Ni5Al3 [Cmmm, orthorhombic], Al-on-Ni antisite defect, special position of multiplicity 4 and point symmetry ..2/m, b axis longer than a / r²SCAN + dilute-defect thermodynamics (remark: not checked against measurements) / effective formation energy at 300 °C in the stoichiometric crystal: 1.36 eV / effective defect formation energy E_f,eff from the local Arrhenius slope of concentration at 300 °C, off-stoichiometric with 0.2 at.% excess Al: 0.93 eV / effective defect formation energy E_f,eff from the local Arrhenius slope of concentration at 300 °C, off-stoichiometric with 0.2 at.% excess Ni: 1.79 eV